## AlC₂MgY₆ (P4/mmm), 1/1 SL
r2SCAN results
formation energy per atom: -0.46 eV atom⁻¹

## Ru₂TaTi (Pmma), 1/1 SL
r2SCAN results
formation energy per atom: -0.29 eV atom⁻¹

## ordered TiSe₀.₅S₀.₅ (P6̄m2), 1/1 SL
PBEsol+SOC results
DOS within ~0.4 eV of EF: 0.382 states/eV per atom

## SiTi₃ (Pmmn)
MS-PBEl results
formation energy per atom: -0.43 eV atom⁻¹

## Br₂CaPbSe₂Tl₂ (R3m), 1/1 SL
HSE06 results
calculated energy band gap: 1.68 eV

## ordered MnCo₂Si₀.₅Ge₀.₅ (P4/nmm), 2/2 SL
PBEsol results
DOS within ~0.4 eV of EF: 0.397 states/eV per atom
spin polarisation of the electronic states near the Fermi level: 57.91 %
largest atomic spin magnetic moment: 3.032 μB
MAE (positive for easy axis): 0.001 meV atom⁻¹
magnetocrystalline anisotropy constant K (K > 0 for an easy axis): 0.020 MJ/m³
local orbital moment on the most magnetic species: 0.014 μB

## Hg₅SSeTe₄Zn (P3m1), 2/2 SL
PBEsol results
formation energy per atom: -0.19 eV atom⁻¹

## AgO₂P (Pm)
rev-vdW-DF2 results
hole effective mass (harmonic mean over directions): 0.489 m_0

## Sc6SiGeS4 (Pmmm), 1 + 1 superlattice
TM results
DOS within ~0.4 eV of EF: 0.320 states/eV per atom

## ordered Ga₀.₅Al₀.₂₅In₀.₂₅O (R3̄m), 2/2 SL
r2SCAN results
atomic volume: 12.1 Å^3/atom

## ordered Mg₀.₅Zn₀.₅S (P3m1), 3/3 SL
HISS results
calculated energy band gap: 4.20 eV

## Ta2WFe (P4/mmm)
PBEsol results
calculated energy band gap: 0.00 eV

## ordered Sr₀.₅Ca₀.₅AuBi (P3m1), 1/1 SL
r2SCAN results
DOS within ~0.4 eV of EF: 0.096 states/eV per atom

## TaTi (P6̄m2), 3/3 SL
r2SCAN results
atomic volume: 17.9 Å^3/atom

## NaCuMnSe2 (P3m1)
BEEF-vdW results
atomic volume: 21.8 Å^3/atom

## Ca₂PtRhSi₂ (P4̄m2), 1/1 SL
PET-OMat-S (machine-learned potential) results
formation energy per atom: -0.82 eV atom⁻¹